Computed values

According to DFT-r2SCAN, trigonal Ge2Sn4Se5Te in No. 156 has a cell parameter a of 4.167 Å, a c-axis lattice parameter of 21.74 Å, a D_calc of 5.803 g/cc, a mean NN distance of 2.814 Å, a minimum distance from Te to its nearest neighbors of 2.833 Å and a longest Te–neighbour distance in the first coordination sphere of 3.383 Å.
According to SCAN+rVV10, trigonal Bi2Ti3TaP2 in No. 156 has a formation energy from the elements of -0.72 eV per atom.
At the PET-MAD-S 1.6 (machine-learned potential) level, tetragonal MgRb2GeS4 in No. 121 shows a formation energy from the elements of -1.24 eV per atom.
According to DFT-HSE06, NiSbSe4 in C2/m (remark: doubtful: it includes the strain energy of another functional's geometry) has a formation energy from the elements of -0.12 eV per atom.
At the DFT-PBEsol level, rhombohedral Ge2SiC in No. 160 shows an elastic stiffness c33 of 245.8 GPa, an elastic stiffness c44 of 46.10 GPa, a Poisson's ratio νH in the Hill approximation of 0.290, an empirical Vickers hardness estimate of 7.251 GPa, a polycrystalline longitudinal sound velocity of 5.793 km/s and a polycrystalline shear wave velocity of 3.153 km/s.
According to DFT-HSE06, tetragonal RhTi in No. 123 (+3% strain applied along the [001] axis) has a mean Fermi velocity ⟨vF⟩ of 5.667 10⁵ m/s.
At the HSE06+D3 level, orthorhombic SiS2 in No. 72 shows a calculated Eg of 4.06 eV.
At the DFT-r2SCAN level, BaYAg4 in F-43m shows a DOS within ~0.2 eV of EF of 0.714 states/eV per atom.
At the AM05 level, NiCu3Al in I4mm shows a calculated Eg of 0.00 eV.
According to MS-B86bl, cubic perovskite CdKF3 has an effective mass of electrons of 0.46 m₀.
At the OFR2 level, rhombohedral Ti2WZr2C5 in No. 160 (under uniaxial strain of +2% in the [0001] direction, other dimensions fixed) shows a DOS within ~0.2 eV of EF of 0.231 states/eV per atom.
At the DFT-PBEsol level, KCuH3 in I4/mmm shows a formation energy from the elements of -0.05 eV per atom.
According to TASK, AsS in C2/c has a calculated Eg of 2.61 eV. Experiment gives AsS (realgar, P21/c) a band gap of 2.5 eV.
According to LAK, cubic NiNaF3 in No. 221 has a calculated Eg of 3.68 eV.
According to DFT-PBEsol, rhombohedral Ca6Eu in No. 148 has a formation energy from the elements of 0.01 eV per atom.
At the MS1 level, rhombohedral Bi2FeSrO6 in No. 146 (+1% strain applied along the [0001] axis) shows a magnetization M of 0.40 μB/atom.
According to MACE-MPA-0 (machine-learned potential), tetragonal FeRuCaP2 in No. 119 has a lowest zone-center optical phonon frequency (negative if imaginary) of 146.9 cm⁻¹.
At the PET-OMat-S (machine-learned potential) level, cubic Ni4RhTa in No. 216 (under biaxial strain of +2% in the (111) plane, other dimensions fixed) shows a strain energy of 15.71 meV atom⁻¹ and an average of the two in-plane principal stresses (tension taken as positive) of 9.703 GPa.
According to DFT-PBEsol, tetragonal Al2Au2Ba in No. 129 (external pressure of 0.5 GPa) has a DOS within ~0.2 eV of EF of 0.594 states/eV per atom.
At the DFT-r2SCAN level, chalcopyrite SnZnSb2 (under uniaxial strain of +2.4% in the [110] direction, other dimensions fixed) shows a mean NN distance of 2.706 Å, a minimum distance from Zn to its nearest neighbors of 2.659 Å and a longest Zn–neighbour distance in the first coordination sphere of 2.680 Å.
According to DFT (LDA), triclinic C6H6N4O2 in No. 2 (remark: doubtful) has an effective mass of electrons of 2.98 m₀.
At the CHGNet 0.3.0 (machine-learned potential) level, monoclinic CuLi2SbS4 in No. 7 (under biaxial strain of +1% in the (001) plane) shows a strain energy of 0.426 meV atom⁻¹ and an average of the two in-plane principal stresses (tension taken as positive) of 0.306 GPa.
According to DFT-r2SCAN, Cs2Pb2AsP in R3m has a formation energy from the elements of -0.43 eV per atom.
According to DFT-HSE06, tetragonal AgTi2 in No. 139 (under uniaxial strain of -2.25% in the [001] direction, other dimensions fixed) has a calculated Eg of 0.00 eV.